Crystal & Theory & Valence band offset (film relative to the substrate) [eV] & Conduction band offset (film relative to the substrate) [eV] \\
\hline
trigonal SrMg$_{2}$N$_{2}$(10$\bar{1}$1)/trigonal silica(10$\bar{1}$0) heterojunction & r2SCAN+rVV10 with HSE06 band edges & 2.73 & -2.19 \\